{"formula": "NaSbTe2", "sg": "R3m", "xc": "HSE06 hybrid DFT", "effective mass of electrons [mₑ]": 0.15}